Computed values

ZrO₂ (P4₂/nmc), In(Zr) defect by DFT (r2SCAN) -> distance of the In atom from the lattice site, charge +1 0.12 angstrom